At the GFN1-xTB (tight binding) level, CuPt-ordered Al0.5Ga0.5As shows an energy relative to the P-4m2 ordering of 4.962 meV atom⁻¹. At the DFT (PBEsol) level, 24R-ZnS (under uniaxial strain of +2% in the [0001] direction) shows a mean strain normal to the load axis of -0.477 %. At the DFT (PBEsol) level, Sn2Pb3Si3 in R3m shows a calculated density of 7.083 g cm⁻³, an average nearest-neighbor distance of 2.715 Å, an a of 3.664 Å, a cell length c of 57.05 Å and an average nearest-neighbor distance at the 4-coordinate Pb site of 3.282 Å. According to MACE-MPA-0 (machine-learned potential), NaSrSn2O6 in Cmmm has a bulk modulus B0 of 105 GPa.